Within PBEsol, Zn substituting for B (site 2 of 2) in GaBP2 (P3m1) (1 in 8) is found to have a substitution energy E_sub of 0.07 eV.
Ca(Zn) in ZnCN2 (C2) (1 in 8) was studied in HSE06 (remark: doubtful: it includes the strain energy of another functional's geometry), where its substitution energy E_sub equals -2.49 eV.
Sn(Ga) (site 1 of 2) in AlGa2N3 (P31m) (1 in 12) was studied in HSE06 (remark: doubtful: it includes the strain energy of another functional's geometry), where its substitution energy E_sub equals 3.99 eV.
Rb(Ba) in tetragonal TiBaO3 (1 in 8) was studied in PBEsol (remark: doubtful: two programs disagree under PBEsol), where its substitution energy E_sub equals 4.76 eV.
Within PET-OMat-S (machine-learned potential), Sb substituting for Si in Cu2MnSiSe4 (I-42m) (1 in 4) is found to have a substitution energy E_sub of 1.13 eV.
Mg(Ag) in Ag3Cs3P2 (R-3m) (1 in 12) was studied in BEEF-vdW (remark: doubtful: it includes the strain energy of another functional's geometry), where its substitution energy E_sub equals 0.63 eV.
Within MS-PBEl, In(Ta) in TaTe4 (C2/c) (1 in 6) (remark: doubtful: it includes the strain energy of another functional's geometry) is found to have a substitution energy E_sub of 1.70 eV.
Mn(Ni) (site 2 of 2) in Ni2WTiSi2 (P2_1/m) (1 in 8) was studied in HSE06, where its substitution energy E_sub equals 1.95 eV.
La substituting for Sr in Sr2PdCuAs2 (P-6m2) (1 in 8) was studied in HSE06 (remark: doubtful), where its substitution energy E_sub equals -1.11 eV.
Within vdW-DF3-opt2, Sn substituting for Ga in InGa2 (Fd-3m) (1 in 16) (remark: doubtful: it includes the strain energy of another functional's geometry) is found to have a substitution energy E_sub of 0.05 eV.
Within OFR2, Se(S) in 1T-NbS2 (P-3m1) (1 in 18) (remark: doubtful: it includes the strain energy of another functional's geometry) is found to have a substitution energy E_sub of 0.39 eV.
Ag(Cu) in CuPdV2 (P4/mmm) (1 in 8) was studied in HSE06, where its substitution energy E_sub equals 0.90 eV.
Within PBEsol, Lu substituting for Sr (site 1 of 2) in Sr6S5Se (C2/m) (1 in 24) (remark: doubtful) is found to have a substitution energy E_sub of 0.75 eV.
Al(B) in BSi2P (I-42d) (1 in 10) was studied in r2SCAN, where its substitution energy E_sub equals 1.93 eV.
Within optB86b-vdW, Ta substituting for Mo in ZrMo2O8 (C2/m) (1 in 8) (remark: doubtful: it includes the strain energy of another functional's geometry) is found to have a substitution energy E_sub of 0.01 eV.
Within PET-OMat-S (machine-learned potential), Sn substituting for In in Sc3InGaN5 (R3m) (1 in 4) is found to have a substitution energy E_sub of 0.23 eV.
Within r2SCAN, Mn(Ni) (next to 4 Fe and 8 Ni) in Ni7Pt2Fe3 (P4/mmm) (1 in 28) is found to have a substitution energy E_sub of -0.09 eV.
Within mBEEF, Cs(Ba) in MoHfBa2O6 (Fm-3m) (1 in 8) (remark: doubtful: it includes the strain energy of another functional's geometry) is found to have a substitution energy E_sub of 3.29 eV.
Ta substituting for Nb (site 1 of 2) in NbIr (Pmma) (1 in 12) was studied in PBEsol, where its substitution energy E_sub equals -0.12 eV.
Cd(Al) in AlSr3O4F (I4/mcm) (1 in 4) was studied in r²SCAN+D4 (remark: doubtful: it includes the strain energy of another functional's geometry), where its substitution energy E_sub equals 8.21 eV.
Within PBEsol, Pt(Ir) (6-fold site) in Pd2Ir7La3 (C2/m) (1 in 21) is found to have a substitution energy E_sub of -0.75 eV.
Hf substituting for Sc in Cs2ScCl5 (P4/mmm) (1 in 4) was studied in PBEsol, where its substitution energy E_sub equals 2.07 eV.
Within r²SCAN+rVV10, Mn(Mo) in MoTaSi (P-62m) (1 in 9) is found to have a substitution energy E_sub of 0.37 eV.
Within MACE-MPA-0 (machine-learned potential), Cs(Ba) in CaBa2F6 (Immm) (1 in 8) is found to have a substitution energy E_sub of 4.70 eV.
Within WC, Tl substituting for Sn (next to 6 Se) in Sn2Ge3SSe4 (Cm) (1 in 6) (remark: doubtful: it includes the strain energy of another functional's geometry) is found to have a substitution energy E_sub of 0.31 eV.
Sn(Pt) in B20 AlPt (1 in 16) was studied in r2SCAN, where its substitution energy E_sub equals 3.88 eV.
Sn(Ti) in VTiMnSe4 (P1) (1 in 4) was studied in HSE06, where its substitution energy E_sub equals 2.98 eV.
Nb substituting for Ti (15-fold site) in Ti3Pt2Si3 (Cmcm) (1 in 18) was studied in r²SCAN-L (remark: doubtful: it includes the strain energy of another functional's geometry), where its substitution energy E_sub equals 0.33 eV.
Ge(Si) in Pd4SiP (Fddd) (1 in 4) was studied in MACE-MPA-0 (machine-learned potential), where its substitution energy E_sub equals 0.51 eV.
Within LDA, Ag substituting for Cu in CuNO3 (R-3c) (1 in 8) (remark: doubtful: it includes the strain energy of another functional's geometry) is found to have a substitution energy E_sub of 0.59 eV.
Within r2SCAN, Cl substituting for O (site 3 of 3) in Ru2O5 (C2/c) (1 in 20) is found to have a substitution energy E_sub of 2.35 eV.
Ga(Al) (6-fold site) in Al3Pt2 (P-3m1) (1 in 27) was studied in BLYP (remark: doubtful: it includes the strain energy of another functional's geometry), where its substitution energy E_sub equals 1.07 eV.